| Compound | Space group | Theory | Volume [Å³/atom] |
|---|---|---|---|
| BiGaO3 | No. 26 | r²SCAN | 12.9 |